Crystal & Space group & Case & Functional & Lattice parameter along the a axis [Å] & Lattice parameter c [Å] & Mass density [g/cm^3] & ⟨d$_{NN}$⟩ [Å] & Shortest bond length from Si to its first coordination sphere [Å] & Longest Si bond length in the first coordination shell [Å] \\
\hline
Pd$_{2}$Si$_{2}$Th & I4/mmm & +2.4% biaxial strain in the (001) plane & r2SCAN meta-GGA & 4.320 & 9.773 & 9.123 & 2.599 & 2.368 & 2.500 \\